Calculated properties

thermal ALD of Mo on Mo(111) using MoO2(acac)2 followed by B2H6, doses: 10 Pa for 2 s then 100 Pa for 10 s, with 5 s purges, acac: acetylacetonate | a mean-field microkinetic model on optB88-vdW//rev-vdW-DF2 (worse than guessing on published processes) (remark: this model missed its lab check; the precursor already loosens a ligand as it lands; the model has no sink for the precursor's carbon, so any that stays limits growth; saturation is unsure, as dense layers rebuild the surface; no growth of Mo, with solid B favoured; that may be false, as this functional puts deposition too far uphill) | net Mo gain per ALD cycle at a substrate temperature of 300 °C 0.00 atoms/nm² | net Mo gain per ALD cycle at a substrate temperature of 400 °C 0.00 atoms/nm²
thermal ALD of MoSi2 on Si-terminated hexagonal MoSi2(10-11) from Mo((CH3)3CN)2(N(CH3)2)2, then SiH3Cl, doses: 10 Pa for 2 s then 100 Pa for 10 s, with 5 s purges | a mean-field microkinetic model on r2SCAN+rVV10//rev-vdW-DF2 (worse than guessing on published processes) (remark: this model missed its lab check; growth from the precursor alone may be false; the model has no sink for the precursor's carbon, so any that stays limits growth; some by-products' volatility is assumed; saturation is unsure, as dense layers rebuild the surface; no growth of MoSi2, with solid Si3N4 favoured; that may be false, as this functional puts deposition too far uphill; a gap in growth may be false, as a full layer can jam in the model) | net Mo gain per ALD cycle at a substrate temperature of 400 °C 0.00 atoms/nm² | net Si gain per ALD cycle at a substrate temperature of 400 °C 0.00 atoms/nm²
thermal-mode ALD of Mo5Si3, step 1 MoF6, step 2 SiH3N(CH3)2, on the Si-terminated Mo5Si3(110) growth surface, doses: 10 Pa for 2 s then 100 Pa for 10 s, with 5 s purges | a mean-field microkinetic model on rev-vdW-DF2 (worse than guessing on published processes) (remark: this model missed its lab check; some by-products' volatility is assumed; saturation is unsure, as dense layers rebuild the surface; self-limited growth, off the film's composition, with solid C favoured; not yet steady) | net Mo gain per ALD cycle at a substrate temperature of 300 °C 0.91 atoms/nm² | net Si gain per ALD cycle at a substrate temperature of 300 °C 1.8 atoms/nm²
thermal ALD of Mo2N on Mo/N-terminated β-Mo2N(001) from MoH2Cp2, then H2, then NH3, doses: 10 Pa for 2 s then 100 Pa for 10 s then 100 Pa for 10 s, with 5 s purges | a mean-field microkinetic model on rev-vdW-DF2 (worse than guessing on published processes) (remark: this model missed its lab check; the model lacks some of a nitride's states, so a lack of growth may be false; the precursor already loosens a ligand as it lands; the model has no sink for the precursor's carbon, so any that stays limits growth; saturation is unsure, as dense layers rebuild the surface; no growth of Mo2N, with solid C favoured; that may be false, as this functional puts deposition too far uphill) | net Mo gain per ALD cycle at a substrate temperature of 100 °C 0.00 atoms/nm² | net N gain per ALD cycle at a substrate temperature of 100 °C 0.00 atoms/nm² | net Mo gain per ALD cycle at a substrate temperature of 300 °C 0.070 atoms/nm² | net N gain per ALD cycle at a substrate temperature of 300 °C 0.070 atoms/nm²